[HSE] monoclinic hafnium oxide (P2₁/c), titanium-nitrogen pair (Ti_Hf–Nᵢ), net spin 0 μB at charge -1 and 1 μB at charge -2, in a metastable form at charge -2 (remark: one charge is never the lowest (negative U); one vibration describes it poorly; such values missed their lab check): Huang–Rhys S of the final charge state -1 after a vertical transition at the geometry of charge state -2 = 37, effective vibrational quantum ħΩ at charge -1 along the generalized coordinate Q between charge states -1 and -2 = 24 meV, Huang–Rhys S of the final charge state -2 after a vertical transition at the geometry of charge state -1 = 30, effective vibrational quantum ħΩ at charge -2 along the generalized coordinate Q between charge states -1 and -2 = 28 meV
[ωB97M-V/SMD//B3LYP-D4] reaction Si(CH₃)₃-NHSiH₃ + HF + HCl (aq, Si-N cleavage, SiCN cluster model), 3 further explicit waters, etchant at 1 mol/L, its parts already together, direct path with no adduct (remark: this method missed its lab check; ωB97M-V's Si-N barriers are far below those from measured etch rates): ΔG‡ at 25 °C (maximum rise in G from the reactants or any prior minimum) = 34.3 kJ mol⁻¹, log10 of the Eyring rate constant per bond (s⁻¹) at 25 °C and 1 M preassociated etchant = 6.8
[r²SCAN] BaTiO3 (P4mm), tetragonal perovskite structure, in shear on (010) along [101], other stresses relaxed (remark: in r2SCAN the structure is unstable, or nearly so, even before it's strained; the structure may change to another form before the highest stress): volumetric strain at a shear strain of 1.92% = 0.5 %, volumetric strain at a shear strain of 2.4% = 0.5 %, volumetric strain at a shear strain of 3.5% = 0.7 %, volumetric strain at a shear strain of 7% = 1.5 %, volumetric strain at a shear strain of 10.5% = 2.9 %, volumetric strain at a shear strain of 14% = 5.1 %
[r2SCAN+rVV10] unsupported orthorhombic SnO₂(001) film (α-PbO₂ type, Pbcn, 10 cation layers), indexed on a 4.7 × 5.7 × 5.2 Å cell, bare (remark: the same calculation in HSE06 missed its lab check; the k-mesh can miss a band edge): average bulk-referenced IP of the two surfaces = 8.27 eV
[r²SCAN] amorphous multicomponent oxide with In, Ga and Zn cations in a mole ratio of 2:3:1, O atom (bonded to 1 In, 2 Ga and 1 Zn at 1.88 to 2.13 Å), defect-free, quenched sample 5 (remark: such values missed their lab check; a learned potential made the glass): ¹⁷O quadrupole coupling constant (C_Q) = -2.16 MHz, asymmetry parameter η of the electric field gradient tensor = 0.80
[r2SCAN+rVV10] OH adsorbed on β-Si3N4(0001) with 6.0 Cl and 6.0 NH per nm², coverage 0.67 per nm², intact (remark: at best metastable, as a reacted form is lower in r2SCAN+rVV10): net Bader charge of the adsorbate = -0.16 e, shift in the local vacuum level above the surface upon adsorption = -0.21 eV, unsigned net spin moment of the adsorbate by Hirshfeld population analysis = 0.77 μB
[ωB97M-V/SMD//B3LYP-D4 with no outer waters] aqueous-phase ligand exchange [Bi(C₆H₄O₂)(H₂O)₃]⁺ + C₆H₄O₂²⁻ → [Bi(C₆H₄O₂)₂]⁻ + 3 H₂O, ligand, in any protonation state: catecholate (remark: this method missed its lab check; the method's mean absolute error on like measurements is 9.3 log units): log10 of the stability constant at 25 °C = 31.5, standard reaction free energy ΔG° at 25 °C = -180.0 kJ mol⁻¹
[HSE06 ΔSCF on r2SCAN+rVV10 geometries] clean (110) surface of InP, surface P atom (bonded to 3 In, and to W of the adsorbate; 0.3 Å below the adsorbate-free surface's top heavy atom) beside the adsorbed product of the step WF6 → WF5* + F*, coverage 0.68 per nm² (remark: its lab check passed, but had no case like this; the product may have lower forms; less sure, as electrons probably drifted into a level that the hole pulls down): P 2p3/2 binding energy (referenced to the vacuum level of the adsorbate-free surface, calibrated to one measured line) = 133.81 eV, P 2p3/2 relative binding energy (substrate line set to zero) = 0.47 eV